Calculated properties

Ga1 N3 Y2 in No. 139 | PBE | atomic volume: 13 A^3/atom
Al1 As1 In1 P1 in No. 156 | GFN1-xTB (tight binding) | atomic volume: 24 A^3/atom